With DFT-r2SCAN, we obtain for a Mn_Ni substitutional defect at the Σ7 (321)[-111] symmetric tilt GB in NiAl (CsCl type) (solute on the Ni site 3.5 Å away from the interface plane, boundary area of 0.92 nm² per solute atom) (remark: not checked against measurements) an E_seg relative to a substitutional site in bulk NiAl (negative if bound) of -0.06 eV.